PBE+D3(BJ) predicts that the neutral point defect v_{S} (site 1 of 3) in TaWS3Se (P3m1, trigonal) (24-atom cell) has a mean outward NN displacement Δr around the defect of -0.043 Å and a largest displacement magnitude among host-lattice atoms of 0.047 Å. PBE gives a neutral N vacancy in ZrN (P63/mmc) (36-atom cell) a mean outward NN displacement Δr around the defect of 0.042 Å and a largest displacement magnitude among host-lattice atoms of 0.084 Å. PBEsol gives a neutral Rh-on-Cu antisite (next to 8 Al and 6 Cu) in RhCu5Al6 (Pmmm) (24-atom cell) a mean outward NN displacement Δr around the defect of 0.003 Å and a largest displacement magnitude among host-lattice atoms of 0.035 Å. PBE gives the neutral point defect Ge_{Si} (site 1 of 2) in ordered Ge0.25Si0.75O2 (Cmmm, orthorhombic) (24-atom cell) a mean outward NN displacement Δr around the defect of 0.068 Å and a largest displacement magnitude among host-lattice atoms of 0.086 Å.